Simulation summary

the intermediate minimum on the reaction profile for In–N scission by the F⁻ anion in the water-solvated InN model cluster InF2(H2O)-NHIn(OH)2(H2O) (3 further explicit waters, etchant at 1 mol/L, a path on which the metal first binds the new group; at this point: with the bond whole and a new group other than water on the metal) was studied in B3LYP-D4/C-PCM, where its In–N distance to the leaving group equals 2.204 Å.